According to transition-state theory with Eckart tunneling on CCSD(T)//ωB97X-D3(BJ), the gas-phase oxidative addition CoCp(CO) + H2 → CoH2Cp(CO) (remark: the same calculation in ωB97M-V missed its lab check on rates; a large T1 diagnostic; needs a change of spin, so may be far slower; overstated, as the saddle lies below the reactants; may be far slower at low pressure; a path in another spin may be far faster; its basis overbinds saddles with such heavy atoms, so the barrier is probably too low) has a log10 k (k in cm³ molecule⁻¹ s⁻¹, 100 °C, singlet path, high-pressure limit) of -8.8, a log10 k (k in cm³ molecule⁻¹ s⁻¹, 200 °C, singlet path, high-pressure limit) of -8.8, a log10 k (k in cm³ molecule⁻¹ s⁻¹, 300 °C, singlet path, high-pressure limit) of -8.7 and a log10 k (k in cm³ molecule⁻¹ s⁻¹, 400 °C, singlet path, high-pressure limit) of -8.7.

At the transition-state theory with Eckart tunneling on r2SCAN-D4//ωB97X-D3(BJ) level, the gas-phase reaction HfI4 + cyclo[NHSiH2NHSiH2] → Hf(cyclo[NSiH2NHSiH2])I3 + HI (second reactant: a molecular model of a silazane ring of two Si; surface modeled: silicon nitride) (remark: not checked against measurements; a structure keeps a stray imaginary mode) shows a log10 k at 100 °C (high-pressure limit, k in cm³ molecule⁻¹ s⁻¹) of -20.4, a log10 k at 200 °C (high-pressure limit, k in cm³ molecule⁻¹ s⁻¹) of -19.2, a log10 k at 300 °C (high-pressure limit, k in cm³ molecule⁻¹ s⁻¹) of -18.3 and a log10 k at 400 °C (high-pressure limit, k in cm³ molecule⁻¹ s⁻¹) of -17.8.

According to transition-state theory with Eckart tunneling on ωB97M-V//ωB97X-D3(BJ), the gas-phase protolysis Ru(EtCp)(dmpd) + HI → Ru(EtCp)I + Hdmpd (Hdmpd: 2,4-dimethyl-1,3-pentadiene, dmpd: 2,4-dimethylpentadienyl) (remark: this method missed its lab check on rates; a far lower saddle may exist) has a log10 k at 100 °C (high-pressure limit, k in cm³ molecule⁻¹ s⁻¹) of -17.1, a log10 k at 200 °C (high-pressure limit, k in cm³ molecule⁻¹ s⁻¹) of -15.9, a log10 k at 300 °C (high-pressure limit, k in cm³ molecule⁻¹ s⁻¹) of -15.6 and a log10 k at 400 °C (high-pressure limit, k in cm³ molecule⁻¹ s⁻¹) of -15.3.

At the transition-state theory with Eckart tunneling on PW6B95-D3(BJ)//ωB97X-D3(BJ) level, the gas-phase reaction HfCpCl3 + Si(NH2)(OSiH3)3 → Hf(NH2)CpCl2 + SiCl(OSiH3)3 (second reactant: a molecular model of an amino group on oxide; surface modeled: silicon oxynitride) (remark: not checked against measurements; another of the model's groups binds in the highest saddle, which may lie too low) shows a log10 k at 100 °C (high-pressure limit, k in cm³ molecule⁻¹ s⁻¹) of -21.7, a log10 k at 200 °C (high-pressure limit, k in cm³ molecule⁻¹ s⁻¹) of -21.2, a log10 k at 300 °C (high-pressure limit, k in cm³ molecule⁻¹ s⁻¹) of -20.9 and a log10 k at 400 °C (high-pressure limit, k in cm³ molecule⁻¹ s⁻¹) of -20.6.

According to transition-state theory with Eckart tunneling on PBE0-D3(BJ)//ωB97X-D3(BJ), the bimolecular gas-phase abstraction step SiH$_{3}$ + HfCl$_{4}$ → SiH$_{3}$Cl + HfCl$_{3}$ (remark: not checked against measurements; strong spin-orbit coupling is left out) has a log10 k at 100 °C (high-pressure limit, k in cm³ molecule⁻¹ s⁻¹) of -17.6, a log10 k at 200 °C (high-pressure limit, k in cm³ molecule⁻¹ s⁻¹) of -16.6, a log10 k at 300 °C (high-pressure limit, k in cm³ molecule⁻¹ s⁻¹) of -16.0 and a log10 k at 400 °C (high-pressure limit, k in cm³ molecule⁻¹ s⁻¹) of -15.5.

According to transition-state theory with Eckart tunneling on ωB97M-V//ωB97X-D3(BJ), the bimolecular gas-phase abstraction step CH$_{3}$ + PtF$_{6}$ → CH$_{3}$F + PtF$_{5}$ (remark: not checked against measurements; spin-contaminated; part of the path wasn't followed, so the barrier may be higher; overstated, as the saddle lies below the reactants; the pair may be trapped as a complex; strong spin-orbit coupling is left out) has a log10 k at 100 °C (high-pressure limit, k in cm³ molecule⁻¹ s⁻¹) of -9.9, a log10 k at 200 °C (high-pressure limit, k in cm³ molecule⁻¹ s⁻¹) of -9.8, a log10 k at 300 °C (high-pressure limit, k in cm³ molecule⁻¹ s⁻¹) of -9.8 and a log10 k at 400 °C (high-pressure limit, k in cm³ molecule⁻¹ s⁻¹) of -9.8.

At the transition-state theory with Eckart tunneling on r2SCAN-D4//ωB97X-D3(BJ) level, the gas-phase ligand exchange ZnCl2 + SiH2Cl2 → ZnHCl + SiHCl3 (remark: not checked against measurements) shows a log10 k at 100 °C (high-pressure limit, k in cm³ molecule⁻¹ s⁻¹) of -24.5, a log10 k at 200 °C (high-pressure limit, k in cm³ molecule⁻¹ s⁻¹) of -22.2, a log10 k at 300 °C (high-pressure limit, k in cm³ molecule⁻¹ s⁻¹) of -20.8 and a log10 k at 400 °C (high-pressure limit, k in cm³ molecule⁻¹ s⁻¹) of -19.7.

At the transition-state theory with Eckart tunneling on PW6B95-D3(BJ)//ωB97X-D3(BJ) level, the gas-phase silylation SiHCl3 + SiHCl3 → SiHCl2SiCl3 + HCl (remark: not checked against measurements) shows a log10 k at 100 °C (high-pressure limit, k in cm³ molecule⁻¹ s⁻¹) of -51.1, a log10 k at 200 °C (high-pressure limit, k in cm³ molecule⁻¹ s⁻¹) of -43.4, a log10 k at 300 °C (high-pressure limit, k in cm³ molecule⁻¹ s⁻¹) of -38.3 and a log10 k at 400 °C (high-pressure limit, k in cm³ molecule⁻¹ s⁻¹) of -34.7.

According to transition-state theory with Eckart tunneling on ωB97M-V//ωB97X-D3(BJ), the gas-phase reaction MoO2Br2 + SiH(OSiH3)3 → MoO2(Si(OSiH3)3)Br + HBr (second reactant: a molecular model of a hydride; surface modeled: silica) (remark: not checked against measurements; another of the model's groups binds in the highest saddle, which may lie too low) has a log10 k at 100 °C (high-pressure limit, k in cm³ molecule⁻¹ s⁻¹) of -38.7, a log10 k at 200 °C (high-pressure limit, k in cm³ molecule⁻¹ s⁻¹) of -33.9, a log10 k at 300 °C (high-pressure limit, k in cm³ molecule⁻¹ s⁻¹) of -30.8 and a log10 k at 400 °C (high-pressure limit, k in cm³ molecule⁻¹ s⁻¹) of -28.5.

At the transition-state theory with Eckart tunneling on CCSD(T)//ωB97X-D3(BJ) level, the gas-phase silylation GeH4 + Si2H6 → GeH3SiH3 + SiH4 (remark: not checked against measurements; its basis overbinds saddles with such heavy atoms, so the barrier is probably too low) shows a log10 k at 100 °C (high-pressure limit, k in cm³ molecule⁻¹ s⁻¹) of -55.4, a log10 k at 200 °C (high-pressure limit, k in cm³ molecule⁻¹ s⁻¹) of -46.2, a log10 k at 300 °C (high-pressure limit, k in cm³ molecule⁻¹ s⁻¹) of -40.2 and a log10 k at 400 °C (high-pressure limit, k in cm³ molecule⁻¹ s⁻¹) of -36.0.

According to transition-state theory with Eckart tunneling on PW6B95-D3(BJ)//ωB97X-D3(BJ), the gas-phase reaction Si(CH3)2(N(CH3)2)2 + cyclo[NHSiH2NHSiH2] → Si(CH3)2(N(CH3)2)(NHSiH2NHSiH2N(CH3)2) (second reactant: a molecular model of a silazane ring of two Si; surface modeled: silicon nitride) (remark: not checked against measurements; a structure keeps a stray imaginary mode) has a log10 k at 100 °C (high-pressure limit, k in cm³ molecule⁻¹ s⁻¹) of -23.6, a log10 k at 200 °C (high-pressure limit, k in cm³ molecule⁻¹ s⁻¹) of -22.2, a log10 k at 300 °C (high-pressure limit, k in cm³ molecule⁻¹ s⁻¹) of -21.3 and a log10 k at 400 °C (high-pressure limit, k in cm³ molecule⁻¹ s⁻¹) of -20.6.

According to transition-state theory with Eckart tunneling on CCSD(T)//ωB97X-D3(BJ), the gas-phase formation of TiCl$_{4}$ and CH$_{4}$ from Ti(CH$_{3}$)Cl$_{3}$ and HCl by protonolysis (remark: the same calculation in ωB97M-V missed its lab check on rates; its basis overbinds saddles with such heavy atoms, so the barrier is probably too low) has a log10 k at 100 °C (high-pressure limit, k in cm³ molecule⁻¹ s⁻¹) of -22.0, a log10 k at 200 °C (high-pressure limit, k in cm³ molecule⁻¹ s⁻¹) of -20.2, a log10 k at 300 °C (high-pressure limit, k in cm³ molecule⁻¹ s⁻¹) of -19.0 and a log10 k at 400 °C (high-pressure limit, k in cm³ molecule⁻¹ s⁻¹) of -18.2.

According to transition-state theory with Eckart tunneling on PBE0-D3(BJ)//ωB97X-D3(BJ), the gas-phase silylation WO2Cl2 + SiH4 → WO2(SiH3)Cl + HCl (remark: not checked against measurements) has a log10 k at 100 °C (high-pressure limit, k in cm³ molecule⁻¹ s⁻¹) of -34.2, a log10 k at 200 °C (high-pressure limit, k in cm³ molecule⁻¹ s⁻¹) of -29.6, a log10 k at 300 °C (high-pressure limit, k in cm³ molecule⁻¹ s⁻¹) of -26.6 and a log10 k at 400 °C (high-pressure limit, k in cm³ molecule⁻¹ s⁻¹) of -24.4.

At the transition-state theory with Eckart tunneling on PBE0-D3(BJ)//ωB97X-D3(BJ) level, the gas-phase oxidative addition of H$_{2}$ to RhH(CO)$_{3}$ to form RhH$_{3}$(CO)$_{3}$ (remark: the same calculation in ωB97M-V missed its lab check on rates; a lower saddle may exist; overstated, as the saddle lies below the reactants; may be far slower at low pressure) shows a log10 k at 100 °C (high-pressure limit, k in cm³ molecule⁻¹ s⁻¹) of -12.9, a log10 k at 200 °C (high-pressure limit, k in cm³ molecule⁻¹ s⁻¹) of -12.7, a log10 k at 300 °C (high-pressure limit, k in cm³ molecule⁻¹ s⁻¹) of -12.6 and a log10 k at 400 °C (high-pressure limit, k in cm³ molecule⁻¹ s⁻¹) of -12.5.

At the transition-state theory with Eckart tunneling on PBE0-D3(BJ)//ωB97X-D3(BJ) level, the gas-phase ligand exchange Ru(C2H5)Cp(CO)2 + AlCl3 → RuCpCl(CO)2 + Al(C2H5)Cl2 (remark: not checked against measurements) shows a log10 k at 100 °C (high-pressure limit, k in cm³ molecule⁻¹ s⁻¹) of -20.4, a log10 k at 200 °C (high-pressure limit, k in cm³ molecule⁻¹ s⁻¹) of -19.3, a log10 k at 300 °C (high-pressure limit, k in cm³ molecule⁻¹ s⁻¹) of -18.7 and a log10 k at 400 °C (high-pressure limit, k in cm³ molecule⁻¹ s⁻¹) of -18.2.

At the transition-state theory with Eckart tunneling on ωB97M-V//ωB97X-D3(BJ) level, the gas-phase reaction Si(OCH3)3(CH2CH2CH3) + cyclo[OSiH2OSiH2OSiH2OSiH2] → Si(OCH3)2(CH2CH2CH3)(OSiH2OSiH2OSiH2OSiH2OCH3) (second reactant: a molecular model of a siloxane ring of four Si; surface modeled: silica) (remark: not checked against measurements) shows a log10 k at 100 °C (high-pressure limit, k in cm³ molecule⁻¹ s⁻¹) of -29.0, a log10 k at 200 °C (high-pressure limit, k in cm³ molecule⁻¹ s⁻¹) of -26.6, a log10 k at 300 °C (high-pressure limit, k in cm³ molecule⁻¹ s⁻¹) of -25.0 and a log10 k at 400 °C (high-pressure limit, k in cm³ molecule⁻¹ s⁻¹) of -23.8.